{"formula": "monoclinic hafnium(IV) oxide", "sg": "P21/c", "case": "W–vacancy complex (W_Hf–Vac_Hf), charge -1, spin 1/2, about C1 symmetry, nucleus: W with 7 O at 1.75 to 2.30 Å, part of the defect, 3.67 Å from the atom with the most spin", "xc": "hybrid DFT (HSE06)", "remark": "transition-metal guests' couplings missed their lab check; this charge is never the stable one; the PAW potential made test molecules' isotropic parts too large; the isotropic part lacks core polarization; in a test radical the isotropic part was over 25% off the all-electron value", "principal ¹⁸³W hyperfine value (smallest in size) [MHz]": -0.36, "principal ¹⁸³W hyperfine value (middle in size) [MHz]": -0.43, "principal ¹⁸³W hyperfine value (largest in size) [MHz]": -0.64}